V4MnGa (space group P4/mmm) by r²SCAN -> volume per atom 13.8 A^3/atom
Pd8In (space group I4/mmm) by r²SCAN -> formation energy from the elements -0.23 eV per atom